DFT results

Task: estimate the HSE result for Cd2HgTe3 (#9).
Answer: mean Hg–neighbor distance (4 nearest neighbors) 2.843 Å

Q: What does HSE give for Cd2Zn2Hg2S5Te (#1)?
A: The mean Hg–neighbor distance (4 nearest neighbors) is 2.604 Å.

Q: What does r²SCAN give for Cd5HgS3Se3 (#8)?
A: The mean Hg–neighbor distance (4 nearest neighbors) is 2.619 Å and the mean Cd–neighbor distance (4 nearest neighbors) is 2.605 Å.

Q: What does HSE give for Hg3Zn2S5 (#8)?
A: The mean Hg–neighbor distance (4 nearest neighbors) is 2.555 Å.

Q: What does GGA-PBEsol give for CdZn2HgS3Se (#1)?
A: The mean Hg–neighbor distance (4 nearest neighbors) is 2.567 Å.

Task: estimate the r²SCAN result for CdHg3Sn2Si2P8 (#5).
Answer: mean Hg–neighbor distance (4 nearest neighbors) 2.570 Å and mean Cd–neighbor distance (4 nearest neighbors) 2.514 Å